Cl on O's site in amorphous In-Ga-Zn oxide (In:Ga:Zn = 2:3:1) was studied in DD-PBE0 (remark: a learned potential made the glass; not checked against measurements; some of its traps are shallow in r2SCAN, and may ionise in a larger cell), where its standard deviation over sites of the transition level (+1/-1) equals 0.42 eV.

Within r2SCAN, an O atom (bonded to 4 In at 2.05 to 2.28 Å) in In-Ga-Zn oxide (amorphous, 1:2:1 metal atomic ratio) (quenched sample no. 3, free of defects) (remark: such values missed their lab check; a learned potential made the glass) is found to have a quadrupole coupling C_Q of ¹⁷O of 1.96 MHz and a field-gradient asymmetry η of 0.36.

gaseous CH3CF2 (name: 1,1-difluoroethyl radical) was studied in ωB97X-D3(BJ), where its zero-point energy equals 1.292 eV, its lowest harmonic wavenumber equals 186 cm-1 and its highest harmonic wavenumber equals 3183 cm-1.

Within HISS, the H–vacancy complex (H_i–Va_Ge) in diamond-cubic Ge (space group No. 227) (net magnetization 0 μB (q = -1), 1 μB (q = -2)) (remark: the spin is unsure; this method missed its lab check) is found to have a transition level above valence band (-1/-2) of 0.53 eV and a transition level below conduction band (-1/-2) of 0.53 eV.

gaseous GeOBr2 (name: dibromooxogermanium) was studied in binary-encounter-Bethe (BEB) theory on Hartree-Fock orbitals with an ωB97M-V threshold (remark: not checked against measurements), where its total electron-impact ionization cross section at 100 eV equals 11.2 Å², its total electron-impact ionization cross section at 200 eV equals 8.69 Å², its total electron-impact ionization cross section at 500 eV equals 5.00 Å² and its total electron-impact ionization cross section at 1000 eV equals 3.00 Å².

Within transition-state theory on optB88-vdW//r²SCAN+rVV10, the reaction Ru(CO)3(tmm·H)* + H2 → RuH(CO)3* + tmm·H2 on β-Si3N4(0001) with 6.0 OH and 6.0 NH per nm², carrying the product of O-H* + Ru(tmm)(CO)3 → O-Ru(CO)3(tmm·H)* (A = 1.50 nm², P = 10 Pa) (remark: not checked against measurements; the slab has a lower form; with estimated vibrations) is found to have a log10 of the net rate per site in s⁻¹, ignoring competing reactions (150 °C) of -11.3, a log10 of the net rate per site in s⁻¹, ignoring competing reactions (250 °C) of -8.6, a log10 of the net rate per site in s⁻¹, ignoring competing reactions (350 °C) of -6.8 and a log10 of the net rate per site in s⁻¹, ignoring competing reactions (450 °C) of -5.4.

Within HSE06 on r²SCAN+rVV10 geometries, polar orthorhombic (Pca21) Hf0.5Zr0.5O2 with Ga on 3.12% of the cation sites and F on 1.56% of the anion sites (stress-free, one quasi-random Zr16Hf15GaO63F cell) (remark: not checked against measurements) is found to have a theoretical band gap (counting any defect levels) of 5.7 eV.

Sn-substituted InAs (F-43m, In-site dopant fraction 6.25%, dopant concentration 1.1×10²¹ cm⁻³) (periodic impurity array (q = 0), undoped r2SCAN+rVV10 latt. params., w/o SOC) was studied in r2SCAN (remark: not checked against measurements; the sampled k-points may miss some valleys), where its Fermi level above the conduction band edge equals 1.377 eV.